Simulation summary

HSE06 run on BeLi₂SiS₄ in P4̄2c, No. 112 finished: ΔE_f = -1.14 eV per atom